According to HSE06, the Ga-vacancy pair (Ga(Al)–v(O)) in alpha-Al₂O₃ (R-3c) (charge -1, spin 1/2, about C1 symmetry, nucleus: O with 3 Al at 1.82 to 1.91 Å and 1 Ga at 2.18 Å, 2.18 Å from the atom with the most spin) has a p-orbital spin population in the atom's PAW sphere of 0.015 electrons.
At the HSE06 level, the C-La pair (C(O)–La(Hf)) in orthorhombic HfO₂ (Pca2₁) (charge 0, spin 1/2, on the O site with 4 Hf at a mean 2.18 Å, about C1 symmetry, nucleus: O with 1 C at 1.41 Å and 3 Hf at 2.27 to 2.32 Å, 1.41 Å from the atom with the most spin) (remark: the electron may be partly the host's own) shows a p-orbital spin population in the atom's PAW sphere of 0.099 electrons.